Computed values

low quartz (O2Si), vacancy-sulfur pair (VSi–SO), charge -1, spin 1/2, about C1 symmetry, nucleus: O with 2 Si at 1.61 to 1.80 Å, part of the defect, 2.74 Å from the atom with the most spin by r²SCAN on HSE06 geometries (remark: this charge is never the stable one) => e²qQ/h for ¹⁷O -6.47 MHz, net spin within the atom's Voronoi cell 0.002 electrons
single GaSe-type InS layer on a single SnSe2 layer in parallel orientation and AbC BccB registry, bottom-up stacking notation, uppercase anions, strained into a commensurate 1×1 cell by HSE06-D3(BJ) on r²SCAN+rVV10 geometries (remark: not checked against measurements; sensitive to the layer spacing, which this method didn't relax) => energy relative to AbC AbbA stacking 4.66 meV per unit cell